According to rSCAN, the point defect Bi_{Sn} (next to 2 C) in monoclinic SnSi₂CGe₂ (Cm) (25% Bi doping) has an electronic DOS in a window of about ±0.4 eV centered on the Fermi energy of 0.183 states/eV per atom.

According to DFT (PBE), a hexagonal TiNbN₂(11-20) slab (P-6m2) (thickness t = 8.8 Å) (remark: doubtful: the run may have ended in a false, metastable or unconverged electronic or spin state) has a WF of 3.98 eV.

According to AM05, a trigonal Al₂AsBi(11-20) slab (P3m1) (thickness t = 6.4 Å) has an ionization potential of 4.50 eV.

According to PBE0@PBE, a cristobalite-type aluminum orthophosphate(100) slab (I-4) (thickness t = 10.2 Å) has an ionization potential of 10.15 eV.